RPBE//rev-vdW-DF2 predicts that CH2NCH adspecies on the Al termination of CuAl2(001) (theta phase) (remark: the same calculation in rev-vdW-DF2 missed its lab check) has a ΔEf (vs. CH4(g), NH3(g), H2(g)) of 2.86 eV.

LDA predicts that a 5-layer stack of WS2 in AbA BcB CbC BaB AbA stacking (sites lettered from the bottom, anions in capitals) (remark: not checked against measurements) has a van der Waals gap between the facing atomic planes of layers 1 and 2 from the bottom of 2.936 Å, a van der Waals gap between the facing atomic planes of layers 2 and 3 from the bottom of 2.952 Å, a van der Waals gap between the facing atomic planes of layers 3 and 4 from the bottom of 2.942 Å and a van der Waals gap between the facing atomic planes of layers 4 and 5 from the bottom of 2.948 Å.

HSE06//r2SCAN+rVV10 predicts that the reaction HCl(g) → HCl(surface, split or whole) on α-cristobalite SiO2(101) with 4.9 Q3 silanols per nm² before adsorption, after taking up 2.5 HCl per nm² (1.63 nm² cell) (remark: not checked against measurements) has a mean energy of reaction for building up this coverage from zero of -0.39 eV and a mean reaction energy between 1.2 nm⁻² and this coverage of -0.36 eV.

PBEsol on rescaled r2SCAN geometries (VASP) predicts that C on Ga's site at the antiphase boundary on (110) in GaP in F-43m (after sliding sideways from the ideal structure, charge +1, relative to its site in the bulk) (remark: not checked against measurements; the reference site may not be converged) has a relative energy of the site adjacent to 3 P and 1 Ga atoms at a distance of 0.9 Å from the middle of the fault of -0.693 eV and an E_seg (2.9 Å from the fault midplane, coordinated by 4 P) of 0.203 eV.

r²SCAN predicts that an H atom (neighbours Zn at 1.78 Å (which has 4 O), In at 2.18 Å (4 O); nearest O at 2.37 and 2.42 Å) with the most spin in its sphere at an O vacancy holding two H (charge +1; as two H on metals; the missing O was bonded to 3 In and 1 Zn; nearest metals In at 2.0 Å, Zn at 2.1 Å, In at 2.3 Å, In at 2.5 Å and Zn at 3.6 Å) in amorphous indium gallium zinc oxide with an atomic ratio of In:Ga:Zn = 2:1:2 (remark: a learned potential made the glass; the structure isn't a minimum in HSE06; this form is never the stable one in HSE06) has an isotropic hyperfine coupling a_iso(¹H) of 761 MHz, a principal value of A(¹H) with the smallest magnitude of 758 MHz, a second-strongest principal hyperfine coupling to the hydrogen-1 nucleus of 762 MHz and a largest-magnitude eigenvalue of the ¹H hyperfine matrix of 763 MHz.

GGA-PBEsol gives the (3 2 -1) surface of Ta in Im-3m (unreconstructed, vicinal to (110)) (remark: not checked against measurements) a surface energy of 2.87 J/m².

r2SCAN+rVV10//rev-vdW-DF2 predicts that the reaction Ru(tmm)(CO)3* → Ru(tmm)(CO)2* + CO* on Ru(0001) (tmm: trimethylenemethane) (remark: the same calculation in rev-vdW-DF2 missed its lab check; the saddle is mainly another motion than the bond's breaking) has a transition-state energy relative to the adsorbed reactant of 0.28 eV and a transition-state energy referenced to the vapor-phase reactant of -3.71 eV.

transition-state theory with Eckart tunneling on PBE0-D3(BJ)//ωB97X-D3(BJ) predicts that the gas-phase silylation WH2Cp2 + SiH4 → WH(SiH3)Cp2 + H2 (remark: not checked against measurements) has a log₁₀ of the rate coefficient in cm³ molecule⁻¹ s⁻¹ at 100 °C in the high-pressure limit of -39.5, a log₁₀ of the rate coefficient in cm³ molecule⁻¹ s⁻¹ at 200 °C in the high-pressure limit of -34.1, a log₁₀ of the rate coefficient in cm³ molecule⁻¹ s⁻¹ at 300 °C in the high-pressure limit of -30.6 and a log₁₀ of the rate coefficient in cm³ molecule⁻¹ s⁻¹ at 400 °C in the high-pressure limit of -28.0.